## 4H-SiC, carbon vacancy paired with an arsenic substitutional on silicon, on the hexagonal C and hexagonal Si sites, net moment 0 μB at charge +1 and 1 μB at charge 0
HISS results
remark: such values missed their lab check
E_em^vert (e⁻ capture, initial q = +1): 0.67 eV
vertical photoionisation energy for electron release from charge state 0: 1.92 eV
vertical PL energy, valence band hole captured by the defect at q = 0: 1.76 eV
vertical valence-band-to-defect transition energy, initial charge +1: 3.01 eV

## ZnGaInO₄ [P2/m], nitrogen substitutional on oxygen paired with a fluorine substitutional on oxygen, ordered cation distribution, stable (not metastable) configuration for each charge state
r2SCAN results
remark: not checked against measurements
lowest principal elastic dipole moment at charge 0 (positive sign: defect expands the lattice): 1.9 eV
median of the three elastic dipole tensor eigenvalues for the defect with charge 0 (positive when the crystal tends to expand): 3.0 eV
maximum eigenvalue of the elastic dipole tensor P_ij for q = 0 (positive = expansive): 5.1 eV

## Mo [Im-3m], free-standing 0.73 nm thick (111) film, 8 atomic layers, 300 K, current along [1-21]
PBEsol on rescaled r2SCAN geometries results
remark: not checked against measurements
width-normalized ballistic conductance at ΔE_F = -0.2 eV: 7.51 G₀/nm
width-normalized ballistic conductance at ΔE_F = -0.1 eV: 7.31 G₀/nm
width-normalized ballistic conductance at ΔE_F = +0.1 eV: 4.80 G₀/nm
width-normalized ballistic conductance at ΔE_F = +0.2 eV: 4.89 G₀/nm

## amorphous AlN, reaction Al-N + H2 → Al-H + H-N of one molecule with one Al-N bond, at one 2.09 Å bond picked for a low transition state, with the attacked Al bonded to 4 N, and the leaving N to 4 Al at angles of 107°, 107° and 130° to the bond
PBE0-D3(BJ) on r2SCAN+rVV10 geometries results
remark: the same calculation in r2SCAN+rVV10 missed its lab check on reaction energies; a learned potential made the glass; other bonds change too; the search is unsure in glasses with a metal; the molecule falls apart with no barrier
overall reaction energy from the free gas molecule and guest-free glass to the product (negative if downhill): -0.28 eV